DFT results

r2SCAN+rVV10 gives a top Ti atom (originally bonded to 4 O and 2 F) carrying 1 Me2amd (the surface has 1 F fewer; Me2amd = N,N'-dimethylacetamidinate) on fluorinated anatase TiO2(101), with 10.3 F per nm² (1.16 nm² cell) a Bader charge of the Ti atom of 2.30 e, a total Bader charge of the ligands of -0.21 e, an outward displacement of the Ti atom of 0.55 Å, a length of the Ti atom's shortest bond to the surface of 1.91 Å and a number of the Ti atom's remaining bonds to the surface of 4.